Calculated properties

Q: What does r2SCAN+rVV10 give for Na$_{4}$Ca$_{2}$SiAs$_{4}$ (Cc)?
A: The mean Bader basin volume V$_{Bader}$ of Na is 10.7 Å^3, the mean Bader basin volume V$_{Bader}$ of Ca is 14.8 Å^3, the mean Bader basin volume V$_{Bader}$ of Si is 13.3 Å^3 and the mean Bader basin volume V$_{Bader}$ of As is 45.0 Å^3.

Q: What does r2SCAN+rVV10 give for the barium copper arsenide BaCuAs (P-6m2)?
A: The rate of change of the band gap with pressure is 4.0 meV/GPa, the theoretical hydrostatic deformation potential of the gap (dE_g/dlnV) is -0.24 eV and the B is 59.6 GPa.